Computed values

| Crystal | Space group | Case | Functional | Remark | Result | experiment |
|---|---|---|---|---|---|---|
| B1 ScN | - | - | PBE+D2 | doubtful: it includes the strain energy of another functional's geometry | formation energy -2.04 eV per atom | formation enthalpy = -284.5 kJ/mol, or -1.474 eV/atom (single crystal, 298 K) |
| MgZn5O6 | P-3m1, #164 | - | MACE-MPA-0 (machine-learned potential) | - | formation energy -1.67 eV per atom | - |
| In2SeS | R3m | sheet, 1 layer | PBE+D3(BJ) | doubtful | electron affinity 4.54 eV | - |
| SrMg2CO | P3m1, #156 | - | MACE-MPA-0+D3(BJ) (machine-learned potential) | - | volume 15.1 Å³ per atom | - |